PBEsol run on hydroxyl-terminated α-Al₂O₃(0001) (15.3 μ-OH/nm²), band of the rock of CH3 bonded to N (mixed with the bend of OH bonded to two Al; the 2nd highest in wavenumber of 3 such; 2 modes per cell) at the reacting site before the step O-H* + O-SiMe2(NMe2)* → (O)2SiMe2* + HNMe2 (earlier: SiMe2(NMe2)2 binds at O-H and loses NMe2 as HNMe2), supercell cross-section 1.4 nm² (remark: not checked against measurements) finished: infrared intensity (per cell, field normal to the surface) = 2.0 km/mol